Cs₅H₄F (space group C2/m)
functional: hybrid DFT (HSE06)
density: 3.619 g/cm³
mean distance to the nearest neighbour: 3.122 Å
lattice constant a: 14.83 Å
lattice constant b: 4.464 Å
lattice constant c: 10.96 Å
β of the conventional cell: 119.5 °